First-principles data

cubic BaO3Ti; r2SCAN0; calculated smallest direct gap: 4.273 eV; vs lab value: band gap 3.41 eV (thermal gap from high-temperature equilibrium conductivity (above 600 C), conductivity minimum vs PO2)
IrPt2NiGe2 (space group P-4m2); DFT-r2SCAN (remark: doubtful: it includes the strain energy of another functional's geometry); formation energy: -0.30 eV per atom
BaSrZnO3 (space group Imm2); CHGNet 0.3.0 (machine-learned potential); lowest optical phonon at the zone centre (negative if imaginary): -35.20 cm⁻¹
Cu2SSe (space group P3m1); MACE-MPA-0 (machine-learned potential); bulk modulus: 66 GPa
ordered PdSe0.75S1.25 (space group R3), +1.6% biaxial strain parallel to (0001); DFT-r2SCAN; lattice constant a: 8.712 Å; lattice constant c: 10.26 Å; density: 6.079 g/cm³; mean distance to the nearest neighbour: 2.279 Å; shortest distance from Se to its first shell of neighbours: 2.222 Å; longest distance from Se to its first shell of neighbours: 2.222 Å
ordered In0.8Ga0.2P0.8As0.2 (space group Cm); DFT-PBE; hole mass (harmonic mean over directions): 0.108 m_e
NaCoO2 (space group Pmmn); WC+U; magnetic moment: 0.87 μB per atom
Fe3CoPtNi (space group P4mm), +1% biaxial strain in the (001) plane; LDA (VWN); magnetic moment: 1.77 μB per atom
B2 RuTi, -1.6% biaxial strain parallel to (110); DFT-PBE (remark: without LO-TO splitting); highest zone-center phonon: 235 cm⁻¹
PSe3Y4 (space group Pm-3m); DFT-PBEsol; bulk modulus: 91 GPa
PtIr3 (space group P2/m); DFT-PBE; formation energy: 0.28 eV per atom
cadmoselite (CdSe), uniaxial strain ε = +1% along [0001]; PBEsol+D3(BJ) (remark: without LO-TO splitting); highest zone-center phonon: 202 cm⁻¹